According to rev-vdW-DF2, the surface reaction CH3N(CH3)CHCHN(CH3)CH3_ads → CH3N(CH3)CHCN(CH3)CH3_ads + H_ads on single-crystal Co(0001) (remark: not checked against measurements) has a reaction energy relative to isolated adsorbed species, without coadsorbate interactions of -0.32 eV.

According to ωB97M-V/SMD//B3LYP-D4, the first transition state in the aqueous cleavage of the Si-O bond of Si(OSiH3)2(SiH3)-OSiH3 (a cluster model of silicon's native oxide) by OH⁻ (3 further explicit waters, etchant at 1 mol/L, associative path; at this point: Si-O forms) has a bond order (Wiberg) of the Si–O linkage to the departing fragment of 0.72, a central Si atomic charge (IAO) of 1.50 e, a leaving-oxygen IAO charge of -1.00 e and a WBI(Si–O, forming) of 0.14.

According to HSE06 hybrid DFT, C incorporated on the O sublattice (C_O) in beta-gallium sesquioxide (charge +3, spin 1/2, on the O site with 3 Ga at a mean 1.91 Å, about C1 symmetry, nucleus: O with 1 C at 1.40 Å and 2 Ga at 1.95 to 2.04 Å, 1.4 Å from the atom with the most spin) (remark: this charge is never the stable one) has a ¹⁷O A-tensor eigenvalue of smallest magnitude of -5.65 MHz, an oxygen-17 hyperfine interaction tensor eigenvalue with the middle absolute value of -8.17 MHz, a largest-magnitude principal value of the ¹⁷O hyperfine tensor of -58.3 MHz and a core contribution to the ¹⁷O Fermi contact term of 12.0 MHz.

According to r2SCAN meta-GGA, indium monoarsenide (InAs) (No. 216) (in tension along [100], other stresses relaxed) has an ε_trans (⊥ load, ⊥ [010]) at ε_axial = +1% of -0.4 %, an ε_trans (⊥ load, ⊥ [010]) at ε_axial = +2.5% of -0.9 %, an ε_trans (⊥ load, ⊥ [010]) at ε_axial = +5% of -1.6 %, an ε_trans (⊥ load, ⊥ [010]) at ε_axial = +7.5% of -2.4 %, an ε_trans (⊥ load, ⊥ [010]) at ε_axial = +10% of -3.1 % and an ε_trans (⊥ load, ⊥ [010]) at ε_axial = +12.5% of -3.7 %.